formula	symmetry	method	magnetic moment per atom [Bohr magnetons per atom]
Sr₂BiTaO₆	P2₁/c	DFT (r2SCAN)	0.00